We ran DFT-PBEsol on Cd2 Te3 Zn1(010) surface (Imm2) (20.2 Å thick film) and found that its ionization potential (IP) is 5.14 eV.